DFT results

When Li diffusion by exchange with a vacancy in ruthenium aluminide in Pm-3m (on Ru's site, paired with a vacancy of Ru) is calculated with PBEsol on r2SCAN geometries (remark: not checked against measurements), the vacancy–solute binding energy, positive for attraction is 0.24 eV.
We ran r²SCAN on Fe diffusion by exchange with a vacancy in nickel monoaluminide in Pm-3m (on Al's site, paired with a vacancy of Al) (remark: not checked against measurements) and found that its vacancy–solute binding energy, positive for attraction is 0.03 eV.
We ran r²SCAN on La diffusion by exchange with a vacancy in titanium disilicide in Fddd (on Si's site, paired with a vacancy of Si, axes a < b < c) (remark: not checked against measurements; may not be converged with the cell's size) and found that its vacancy–solute binding energy, positive for attraction is 1.89 eV.
When Mo diffusion by exchange with a vacancy in dititanium nitride in P42/mnm (on Ti's site, paired with a vacancy of Ti) is calculated with PBEsol on r2SCAN geometries (remark: not checked against measurements), the vacancy–solute binding energy, positive for attraction is 0.23 eV.
We ran optB86b-vdW on r2SCAN geometries on Si migration by the vacancy mechanism in TiAl3 in I4/mmm (on Al's site, paired with a vacancy of Al) (remark: not checked against measurements) and found that its vacancy–solute binding energy, positive for attraction is 0.09 eV.
We ran PBEsol on r2SCAN geometries on Ti migration by the vacancy mechanism in MoN in Pnma (on Mo's site, paired with a vacancy of Mo, axes b < c < a) (remark: not checked against measurements; the perfect host can distort, which makes this less sure) and found that its vacancy–solute binding energy, positive for attraction is 0.08 eV.
When Ru diffusion by exchange with a vacancy in zirconium diboride in P6/mmm (on Zr's site, paired with a vacancy of Zr) is calculated with PBEsol on r2SCAN geometries (remark: not checked against measurements; may not be converged with the cell's size), the vacancy–solute binding energy, positive for attraction is 0.69 eV.
When Ni diffusion by exchange with a vacancy in tantalum hemicarbide in P-3m1 (on Ta's site, paired with a vacancy of Ta) is calculated with r²SCAN (remark: not checked against measurements), the vacancy–solute binding energy, positive for attraction is 0.89 eV.